In the lab, unstrained Fe0.25Ni0.75 (Pm-3m) shows a saturation moment per atom of 1.22 μB (single crystal, 300 K, atomically ordered, volume magnetization). L12 Ni3Fe ((001) plane strained biaxially by +2%, remaining dimensions unchanged) was studied in rev-vdW-DF2, where its net magnetic moment μ equals 1.2 Bohr magnetons per atom. 2H-Si0.5Ge0.5 was studied in MACE-MPA-0 (machine-learned potential), where its atomic volume equals 22 Å³/atom.